Simulation summary

Compound, System, Method, Remark, Result
gas-phase reaction Mo(vinyl)F5 → MoF5 + vinyl, -, a collision-limit estimate on CCSD(T)//PBE0-D3(BJ), not checked against measurements, log10 of an upper bound on the high-pressure rate constant in s⁻¹ (200 °C) 4.7; log10 of an upper bound on the high-pressure rate constant in s⁻¹ (300 °C) 7.3; log10 of an upper bound on the high-pressure rate constant in s⁻¹ (400 °C) 9.2
amorphous In-Ga oxide (In:Ga = 3:1), "O atom (bonded to 4 In; 3.56 Å from the defect) at interstitial H (charge +1; as a hydroxyl; nearest metals In at 2.5 Å, In at 2.6 Å, In at 2.8 Å, In at 2.9 Å and In at 2.9 Å)", HSE06 on r2SCAN geometries, such values missed their lab check; a learned potential made the glass, quadrupole coupling C_Q of ¹⁷O -2.88 MHz
an extra Sn atom in amorphous AlN, "charge +1, mean over cells", r2SCAN meta-GGA, a learned potential made the glass; charge or spin leaves the guest in some cells, Bader charge of Sn (at the transition state of migration) 0.74 e; net spin moment (at the transition state of migration) 1 μB; distance from Sn to its nearest atom (at the transition state of migration) 2.06 Å; strain energy of the glass (at the transition state of migration) 6.31 eV
"antipolar Pbca phase of ZrO₂ with 12.5% of the cations replaced by Gd, another 6.25% by Ge and 3.12% of the O atoms removed for charge compensation", "zero external stress, random alloy modelled by one Zr₂₆Gd₄Ge₂O₆₂ SQS", r2SCAN meta-GGA, not checked against measurements, shortest edge of the pseudocubic cell 5.114 Å; middle edge of the pseudocubic cell 5.140 Å; longest edge of the pseudocubic cell 5.270 Å